Calculated properties

Crystal; Symmetry; Method; Result
Ca8Ni2Ag; P-1; r²SCAN; "closest Ni–Ni contact distance 2.33 Å; shortest Ca–Ni bond length 2.81 Å; shortest Ca–Ag bond length 3.00 Å"
La2U2Se9; Pmma; r²SCAN+rVV10; "closest Se–Se contact distance 2.68 Å; shortest U–Se bond length 2.88 Å; shortest La–Se bond length 3.03 Å"
Sc3Ru2Cu; P4/mmm; r²SCAN; "shortest Sc–Ru bond length 2.71 Å; shortest Sc–Cu bond length 2.82 Å"
Tl3PaV2S6; C2/m; r²SCAN; "shortest V–S bond length 2.55 Å; shortest Pa–S bond length 2.65 Å; shortest Tl–S bond length 3.16 Å"